Calculated properties

gas-phase protolysis Ta(N(CH3)2)5 + CH3CH(CH3)OH → Ta(CH3CH(CH3)O)(N(CH3)2)4 + HN(CH3)2 by transition-state theory with Eckart tunneling on r²SCAN-D4//ωB97X-D3(BJ) (remark: the same calculation in ωB97M-V missed its lab check on rates; overstated, as the saddle lies below the reactants) → log10 of the bimolecular rate constant in cm³/(molecule·s) at 100 °C (high-pressure limit) -13.6, log10 of the bimolecular rate constant in cm³/(molecule·s) at 200 °C (high-pressure limit) -14.3, log10 of the bimolecular rate constant in cm³/(molecule·s) at 300 °C (high-pressure limit) -14.8, log10 of the bimolecular rate constant in cm³/(molecule·s) at 400 °C (high-pressure limit) -15.0
aqueous conversion of [TaO(C2O4)(OH)3]²⁻ (distorted octahedral, singlet, ligand bound by 2 carboxyl O) to [Ta(C2O4)(OH)5]²⁻ (pentagonal bipyramidal, singlet, ligand bound by 2 carboxyl O), balanced by liquid water; ligand, in any protonation state: oxalate by PBE0-D3(BJ)/SMD//B3LYP-D4 with no outer waters (remark: not checked against measurements) → ΔG⦵ at 25 °C 31.8 kJ mol⁻¹
Ru(0001) slab with H adatoms in threefold fcc sites at full monolayer coverage, surface Ru atom (bonded to 2 H and 9 Ru, and to Si of the adsorbate; 0.1 Å above the adsorbate-free surface's top heavy atom; one of 2 alike) beside intact adsorbed SiF2, 0.99 nm⁻² coverage by PBEsol ΔSCF on r²SCAN+rVV10 geometries (remark: its lab check passed, but had no case like this; a bond of the surface opens) → binding energy of the Ru 3d5/2 photoemission line (zero at the Fermi level, calibrated using one measured line) 279.73 eV, Ru 3d5/2 chemical shift referenced to the substrate's own Ru 3d5/2 line -0.26 eV
AlSb, magnesium interstitial, q = +2, n_def = 1 × 10²⁰ cm⁻³, no scattering by free carriers by r²SCAN + T-matrix and Boltzmann transport (remark: this method missed its lab check on dopants that give free carriers; the defect's scattering is probably a little low) → phonon thermal conductivity at 200 K 52.4 W/m·K, phonon thermal conductivity at 400 K 28.4 W/m·K, phonon thermal conductivity at 600 K 19.2 W/m·K
the aqueous reaction HF + Sn(OH)3(NHSnF3) → SnF4 + Sn(OH)3(NH2), undissociated molecules at 1 mol/L in pure water, no explicit solvent by ωB97M-V/SMD//B3LYP-D4 (remark: checked against only a few measurements; the continuum hydrates HF too weakly) → ΔG at 25 °C -6.5 kJ mol⁻¹, electronic reaction energy 4.7 kJ mol⁻¹
molybdenum-containing Σ = 3 (112)[1-10] symmetrical tilt boundary in face-centred cubic Cu, replacing Cu, 3.19 solute atoms per nm² by LDA + Landauer transport (remark: the same calculation in r2SCAN missed its lab check on pure metals' clean boundaries; what a magnetic solute adds depends strongly on the functional; the functionals differ on the solute's moment; may not be converged; its magnetic state is unsure) → segregation-induced change in GB specific resistance 0.999 fΩ m², ASR (area-specific resistance) 1.10 fΩ m², R̄ 55.4 %, ballistic Landauer conductance per unit area 0.5038 ×10¹⁵ S/m²
Si, lithium interstitial adjacent to a gold substitutional, charge +1, spin 3/2, about C3v symmetry, nucleus: Si with 3 Si at 2.34 Å and 1 Au at 2.42 Å, 2.42 Å from the atom with the most spin by DD-PBE0 on HSE06 geometries (remark: the ground state is unsure; the isotropic part lacks core polarization) → Fermi-contact hyperfine coupling a for silicon-29 -8.28 MHz, ²⁹Si anisotropic hyperfine parameter b (with A∥ = a + 2b) -9.08 MHz
otherwise H-covered Si(111), reaction F* + H* → HF(g) (recombinative desorption) at two neighbouring top atoms (Ge-F and Ge-H), 1.15 nm² cell by r²SCAN+rVV10 (remark: not checked against measurements; a state with two lone dangling bonds may have a lower, spin-polarized form) → ΔE_rxn (separated products) 2.13 eV, surface reaction energy excluding product desorption 1.73 eV, energy of desorption of the gaseous product 0.40 eV
melt-quenched amorphous InGaZnO4 (quench rate 3 K/ps), In atom (bonded to 5 O; 3.26 Å from the defect) at interstitial H (charge -1; as H on metal; nearest metals Zn at 1.6 Å, Ga at 1.7 Å, Zn at 3.0 Å, Ga at 3.2 Å and In at 3.3 Å) by HSE06 on r²SCAN geometries (remark: such values missed their lab check, which had only other elements; a learned potential made the glass; usually not the lowest form at this charge) → QCC C_Q for In-115 188 MHz
MoHCp(CO)3 adsorbed on Mo(110) precovered with 9.1 CO per nm², supercell area of 1.75 nm² by RPBE//rev-vdW-DF2 (remark: the same calculation in rev-vdW-DF2 missed its lab check on clean surfaces; an adsorbed state may be short-lived; it may split as it lands) → adsorption energy difference from the bare surface (positive if weaker) 2.30 eV
fluorine substituting for oxygen in amorphous gallium zinc oxide with Ga:Zn = 1:2, at the oxygen site with four zinc nearest neighbours at 1.95, 1.97, 2.00 and 2.02 Å prior to defect formation by HSE06 (relaxed in HSE06) (remark: a learned potential made the glass; not checked against measurements; one site in one model; includes a lasting rearrangement of the glass) → O vacancy filling energy relative to ½F2 (q = 0 empty, q = +1 filled, EF at the CBM, negative if exothermic) -4.95 eV, O vacancy filling energy relative to ½F2 (q = +2 empty, q = +1 filled, EF at the CBM, negative if exothermic) -5.47 eV
GaN(0001):H, neutral As atom on N's site, θ_H = 0.75 ML, cell area 1.05 nm² by r²SCAN+rVV10 → ⟨d(As–host)⟩ for As in atomic layer 2 2.35 Å, mean As-host bond distance (As in the 6th atomic layer) 2.25 Å
MgZnSe2 (space group P-4m2), Bi on Mg's site, an ordered alloy by DD-RSH-CAM (remark: a lower state may be missing) → zero-phonon line (ZPL) for hole capture at q = 0 2.72 eV, Franck–Condon relaxation energy on hole trapping by the 0 charge state 0.82 eV, average phonon energy for hole capture in charge state 0 16 meV, lower limit of the Huang-Rhys parameter for hole capture at q = 0 51.1, classical hole capture barrier (q = 0) 1.09 eV, emission maximum assuming radiative hole capture by a center of charge 0 1.90 eV
gaseous WF, name: tungsten monofluoride by binary-encounter-Bethe (BEB) theory on G0W0 levels//ωB97X-D3(BJ) (remark: not checked against measurements) → total ionisation cross section σ_ion for 70 eV electrons 7.77 Å², total ionisation cross section σ_ion for 100 eV electrons 7.54 Å², total ionisation cross section σ_ion for 200 eV electrons 6.09 Å², total ionisation cross section σ_ion for 500 eV electrons 3.67 Å², total ionisation cross section σ_ion for 1000 eV electrons 2.25 Å²
In/Ta-substituted BaTiO3 in the perovskite structure (1 Ti-site In and 1 Ti-site Ta per 8 f.u.), most stable configuration found, fully relaxed cell, monoclinic Cm, pseudocubic a ≤ b ≤ c, monodomain, constant strain, T = 0 K by r²SCAN+rVV10 with PBEsol's Born charges and ε∞ (remark: this method missed its lab check; the cell is polar, so this may be a frozen ferroelectric's response) → directionally averaged static relative permittivity εr 49.6, static dielectric constant along a 61.2, static dielectric tensor component εbb 61.2, zero-frequency relative permittivity for E ∥ c 26.3
adsorbate-free bixbyite In2O3(111), etch step SOCl2(g) → Cl (on 2 In) + SOCl (on 1 In and 1 O), with the surface's In-O parted (SOCl2 breaking its S-Cl bond), cell area 1.78 nm² by r²SCAN+rVV10 → chlorine–sulfur separation in the transition state for the bond that breaks 2.47 Å